- LaMg6Sn2 (space group P4/mmm), hydrogen interstitial defect: r2SCAN Eb of one added H atom 0.00 eV, volume change on inserting one H atom 2.2 Å^3, change in total magnetic moment of the cell on adding one H atom 0.00 μ_B
- ZrNbC2 (space group R-3m), hydrogen interstitial defect: r2SCAN Eb of one added H atom -1.34 eV, volume change on inserting one H atom 2.8 Å^3, change in total magnetic moment of the cell on adding one H atom 0.00 μ_B
- LaAu4Cd2 (space group I4/mmm), hydrogen interstitial defect: r2SCAN Eb of one added H atom -0.35 eV, volume change on inserting one H atom 2.1 Å^3, change in total magnetic moment of the cell on adding one H atom 0.00 μ_B
- PrNi5 (space group P6/mmm), hydrogen interstitial defect: r2SCAN (remark: 4f moments left out) Eb of one added H atom 0.10 eV, volume change on inserting one H atom 3.0 Å^3, change in total magnetic moment of the cell on adding one H atom -0.30 μ_B
- tantalum tetratelluride (space group P4/mcc), hydrogen interstitial defect: r2SCAN+rVV10 Eb of one added H atom -0.60 eV, volume change on inserting one H atom 6.5 Å^3, change in total magnetic moment of the cell on adding one H atom 0.00 μ_B
- HfZr5N4 (space group C2/m), hydrogen interstitial defect: r2SCAN Eb of one added H atom 0.87 eV, volume change on inserting one H atom -0.4 Å^3, change in total magnetic moment of the cell on adding one H atom 0.00 μ_B
- Ca3Pd2 (space group R-3), hydrogen interstitial defect: r2SCAN Eb of one added H atom 0.67 eV, volume change on inserting one H atom -7.8 Å^3, change in total magnetic moment of the cell on adding one H atom 0.00 μ_B
- Cu6ZnGe (space group Pmm2), hydrogen interstitial defect: r2SCAN Eb of one added H atom -0.66 eV, volume change on inserting one H atom 3.3 Å^3, change in total magnetic moment of the cell on adding one H atom 0.00 μ_B
- La12Ni6Au (space group Im-3), interstitial H: r2SCAN Eb of one added H atom 0.87 eV, volume change on inserting one H atom 2.4 Å^3, change in total magnetic moment of the cell on adding one H atom 0.00 μ_B
- NiBe4Al (space group F-43m), hydrogen interstitial defect: r2SCAN Eb of one added H atom -1.44 eV, volume change on inserting one H atom 4.3 Å^3, change in total magnetic moment of the cell on adding one H atom 0.00 μ_B
- Hf5ZrN5 (space group C2/m), interstitial H: r2SCAN Eb of one added H atom 0.32 eV, volume change on inserting one H atom -0.1 Å^3, change in total magnetic moment of the cell on adding one H atom 0.00 μ_B
- Sc3Ge4 (space group Cmcm), interstitial H: r2SCAN Eb of one added H atom -0.15 eV, volume change on inserting one H atom 0.6 Å^3, change in total magnetic moment of the cell on adding one H atom 0.00 μ_B
- orthorhombic zirconium(IV) nitride, hydrogen interstitial defect: r2SCAN (remark: may include the filling of a band) Eb of one added H atom -0.73 eV
- HfNi4As2 (space group P42/mnm), hydrogen interstitial defect: r2SCAN Eb of one added H atom -0.12 eV, volume change on inserting one H atom 3.9 Å^3
- ScAu4 (space group I4/m), interstitial H: r2SCAN (remark: in a cell of 10 atoms) Eb of one added H atom -0.71 eV, volume change on inserting one H atom 3.8 Å^3
- U2Ni2Sn (space group P4/mbm), hydrogen interstitial defect: r2SCAN Eb of one added H atom 0.37 eV, volume change on inserting one H atom 3.2 Å^3, change in total magnetic moment of the cell on adding one H atom 0.10 μ_B
- Ba2PtSi3 (space group Fmmm), interstitial H: r2SCAN Eb of one added H atom 0.13 eV, volume change on inserting one H atom 1.2 Å^3, change in total magnetic moment of the cell on adding one H atom 0.00 μ_B
- RaMn2P2 (space group I4/mmm), hydrogen interstitial defect: r2SCAN (remark: may include the filling of a band) Eb of one added H atom -0.99 eV
- CaMg11Al (space group C2/m), hydrogen interstitial defect: r2SCAN Eb of one added H atom 0.11 eV, volume change on inserting one H atom 1.4 Å^3, change in total magnetic moment of the cell on adding one H atom 0.00 μ_B
- NiPdTe (space group Pnma), interstitial H: r2SCAN Eb of one added H atom -0.53 eV, volume change on inserting one H atom 5.6 Å^3, change in total magnetic moment of the cell on adding one H atom 0.00 μ_B
- Ba4Nb2O9 (space group P63/m), hydrogen interstitial defect: r2SCAN Eb of one added H atom -1.47 eV, volume change on inserting one H atom 1.1 Å^3, change in total magnetic moment of the cell on adding one H atom 1 μ_B
- IrO3 (space group R-3c), interstitial H: r2SCAN Eb of one added H atom 1.81 eV, volume change on inserting one H atom 2.3 Å^3, change in total magnetic moment of the cell on adding one H atom 0.00 μ_B
- Ni2Si3 (space group P63/mmc), hydrogen interstitial defect: LDA Eb of one added H atom -0.58 eV, volume change on inserting one H atom 3.3 Å^3, change in total magnetic moment of the cell on adding one H atom 0.00 μ_B
- Zr4SiN2 (space group Cmcm), hydrogen interstitial defect: r2SCAN Eb of one added H atom 0.58 eV, volume change on inserting one H atom 1.4 Å^3, change in total magnetic moment of the cell on adding one H atom 0.00 μ_B